First-principles data

trigonal Ga3Se2S (space group P3m1), 2 GPa / PBE0-1/3 / theoretical bandgap 2.89 eV
tetragonal Ta2Fe3Al (space group P4/mmm) / optB88-vdW / theoretical bandgap 0.00 eV
tetragonal Mg2KAlTe4 (space group I-42m) / r2SCAN meta-GGA / theoretical bandgap 2.25 eV
tetragonal Ni12AlP3 (space group P4/mmm), (100) plane strained biaxially by +1.6% / HISS / theoretical bandgap 0.00 eV
hexagonal Ag5Si (space group P-62m) / HSE12s / theoretical bandgap 0.00 eV
monoclinic Hf4Mo (space group C2/m) / HSEsol / theoretical bandgap 0.00 eV
triclinic HgGaBr4 (space group P-1), (001) plane strained biaxially by +3% / r2SCAN+D3(BJ) / theoretical bandgap 2.75 eV
ScPtNS (space group P4/mmm) / r2SCAN meta-GGA / theoretical bandgap 0.00 eV
triclinic C14H14Cl2N2OZn (space group P-1) / r2SCAN+D3(BJ) / theoretical bandgap 2.05 eV
rhombohedral NaRuS3 (space group R-3) / r2SCAN meta-GGA / theoretical bandgap 0.00 eV
CsAuS2O8 (space group P-1), on the lattice of RbAuS2O8 / evGW0@PBEsol / theoretical bandgap 5.02 eV
monoclinic Mg2TaN3 (space group C2/c), +1.5% [010] uniaxial strain / HSE06 hybrid DFT / theoretical bandgap 2.65 eV
tetragonal Y5Cu4Ga (space group P4/mmm), -1.2% [001] uniaxial strain / DFT (PBEsol) / theoretical bandgap 0.00 eV
Sr4Ca2SnGeSe8 (space group C2/m), +2.4% shear strain between [001] and [010] / DFT (PBEsol) / theoretical bandgap 1.60 eV
hexagonal CaCN2 (space group P6_3/mmc) / HSE06 hybrid DFT / theoretical bandgap 4.84 eV
Al3B2N3As2 (space group R3m) / r2SCAN meta-GGA / theoretical bandgap 0.00 eV
orthorhombic C5H5BrClN (space group Pca2_1), 0.5 GPa / HISS / theoretical bandgap 4.58 eV
rhombohedral GaBPAs (space group R3m), (0001) plane strained biaxially by -1.2% / evGW0@r2SCAN / theoretical bandgap 1.38 eV
tetragonal K3AlF6 (space group I4/m), cell parameters taken from Rb3AlF6 / GW (G₀W₀@HSE06) / theoretical bandgap 10.58 eV
V2OF5 (space group C2), -3.6% biaxial strain in the (001) plane / BEEF-vdW / theoretical bandgap 0.00 eV
monoclinic C2H12F6N6Ti (space group C2/m), (001) plane strained biaxially by +1.2% / evGW@r2SCAN / theoretical bandgap 8.92 eV
C5H5Cl3Hf (space group P21/m), at 1.5 GPa / mTASK / theoretical bandgap 5.02 eV
orthorhombic ZnGeP2 (space group Aem2) / GW (G₀W₀@PBEsol) / theoretical bandgap 0.78 eV [experimental value: ZnGeP2 (I-42d): band gap 2.2 eV]
rhombohedral WAl2Mo2C5 (space group R3m) / vdW-DF-cx / theoretical bandgap 0.00 eV